Computed values

Q: What does GGA-PBEsol give for MgZn5S4Se2 (space group P3m1) (at 1 GPa)?
A: The hole eff. mass (directional harmonic avg.) is 0.394 m_0.

Q: What does HSE give for Ba2TiSnO6 (space group P4/mmm) (+5.4% shear strain between [001] and [110]) (remark: doubtful)?
A: The hole eff. mass (directional harmonic avg.) is 1.116 m_0.

Task: estimate the r2SCAN+D3(BJ) result for ZrGeO4 (zirconium orthogermanate) (space group P4/nbm) (+2% biaxial strain in the (001) plane) (remark: doubtful).
Answer: hole eff. mass (directional harmonic avg.) 1.083 m_0

Task: estimate the rVV10 result for C2H12Ga2N2 (space group P21/c) (+2.25% shear strain between [001] and [010]) (remark: doubtful).
Answer: hole eff. mass (directional harmonic avg.) 3.388 m_0